formula; system; method; remark; result
gas-phase silylation reaction SnCl2 + SiH4 → Sn(SiH3)Cl + HCl; -; PW6B95-D3(BJ)//ωB97X-D3(BJ); "not checked against measurements; the saddle lies below the separated products"; ΔH‡ (298 K, singlet path, vs. separated reactants) 131.9 kJ mol⁻¹
gas-phase reaction Se(SiMe3)2 + H2O → Se(SiMe3)(OH) + SiHMe3; -; CCSD(T)//PBE0-D3(BJ); "not checked against measurements; the barrier from the reactants' complex may be much higher"; one-step enthalpic barrier at 298 K, measured from the isolated reactants 401.8 kJ mol⁻¹
gas-phase silylation reaction Ga(C2H5)3 + SiH4 → Ga(C2H5)2(SiH3) + C2H6; -; PW6B95-D3(BJ)//ωB97X-D3(BJ); not checked against measurements; ΔH‡ (298 K, singlet path, vs. separated reactants) 124.5 kJ mol⁻¹
homogeneous gas reaction in which IrH(CO)3 oxidatively adds NH3 to afford IrH2(NH2)(CO)3; -; CCSD(T)//ωB97X-D3(BJ); "the same calculation in ωB97M-V missed its lab check on activation energies; its basis overbinds saddles with such heavy atoms, so the barrier is probably too low"; ΔH‡ (298 K, singlet path, vs. separated reactants) 122.3 kJ mol⁻¹
gas-phase reaction Al(N(CH3)2)2(EtCp) → AlH(N(CH3)2)(EtCp) + CH3NCH2; -; rev-vdW-DF2//PBE0-D3(BJ); the same calculation in ωB97M-V missed its lab check on main-group barriers; ΔH‡_298 (single step) 147.9 kJ mol⁻¹
gas-phase formation of WHCl4 and SiH3SiH2Cl from WCl5 and Si2H6 via ligand exchange; -; ωB97M-V//ωB97X-D3(BJ); "not checked against measurements; strong spin-orbit coupling is left out"; enthalpy of the doublet transition state relative to the separated reactants at 298 K 50.5 kJ mol⁻¹
gas-phase reaction PH2Br → PH + HBr; -; r2SCAN-D4//ωB97M-V; "not checked against measurements; the products need a change of spin"; ΔH^‡(298 K), single step 287.2 kJ mol⁻¹
the gas-phase reaction Sn(nBu)Cl3 → SnHCl3 + C4H8; C4H8: 1-butene; PBE0-D3(BJ); not checked against measurements; "ΔH^‡(298 K), single step 277.2 kJ mol⁻¹; single-step entropy of activation, ΔS‡, at 298 K and 1 bar -11 J/(mol K)"
gas-phase reaction Ga(tBu)3 + NH3 → Ga(tBu)2(NH2) + isobutane; -; CCSD(T)//PBE0-D3(BJ); "not checked against measurements; the barrier from the reactants' complex may be much higher"; one-step enthalpic barrier at 298 K, measured from the isolated reactants 65.0 kJ mol⁻¹
gas-phase reaction SiMeCl3 + HF → SiMeFCl2 + HCl; -; ωB97M-V//PBE0-D3(BJ); "not checked against measurements; the barrier from the reactants' complex may be much higher"; "one-step enthalpic barrier at 298 K, measured from the isolated reactants 113.6 kJ mol⁻¹; activation Gibbs energy ΔG‡ at 298 K and 1 bar for a single step, with separated reactants as the zero of energy 154 kJ mol⁻¹; activation Gibbs energy ΔG‡ at 500 K and 1 bar for a single step, with separated reactants as the zero of energy 183 kJ mol⁻¹; activation Gibbs energy ΔG‡ at 700 K and 1 bar for a single step, with separated reactants as the zero of energy 212 kJ mol⁻¹"
the gas-phase reaction SiH3(CF3) → SiH2 + CHF3; -; PBE0-D3(BJ); the same calculation in ωB97M-V missed its lab check; "ΔH^‡(298 K), single step 289.0 kJ mol⁻¹; single-step entropy of activation, ΔS‡, at 298 K and 1 bar 11 J/(mol K)"
gas-phase reaction Hf(MeCp)2(CH3)2 + Si(OH)2(OSiH3)2 → Hf(OSi(OH)(OSiH3)2)(MeCp)(CH3)2 + MeCpH; "second reactant: a molecular model of a geminal silanol; surface modeled: silica; MeCpH: 1-methylcyclopentadiene"; PW6B95-D3(BJ)//ωB97X-D3(BJ); "not checked against measurements; part of the path wasn't followed, so the barrier may be higher"; ΔH‡ (298 K, singlet path, vs. separated reactants) 51.9 kJ mol⁻¹